{"compound": "Langmuir–Hinshelwood step N2H4* + O* → NH2NH* + OH* on the (110) surface of Mo precovered with 10.7 O per nm²", "system": "1.12 nm² cell", "method": "RPBE//rev-vdW-DF2", "remark": "the layer has a lower arrangement that the search missed; the layer rearranges into a higher form than its reference, and a lower one may exist", "activation barrier from the separately adsorbed reactants [eV]": 1.60, "reverse activation barrier from the separately adsorbed products [eV]": 1.69, "energy of the transition state less that on the clean surface, both relative to the gas [eV]": 1.35}